Computed values

We ran r2SCAN on orthorhombic Mo<sub>3</sub>Co<sub>4</sub>Si<sub>5</sub> (Pmm2) and found that its calculated E<sub>gap</sub> is 0.0 eV.
When orthorhombic Na<sub>4</sub>(OCN)I<sub>3</sub> (Pnma) is calculated with r2SCAN, the calculated E<sub>gap</sub> is 4.1 eV.
We ran r2SCAN on V2CoGeSb (P-6m2) and found that its calculated E<sub>gap</sub> is 0.0 eV.
When MgSn2VO6 (R3) is calculated with r2SCAN+U, the calculated E<sub>gap</sub> is 0.2 eV.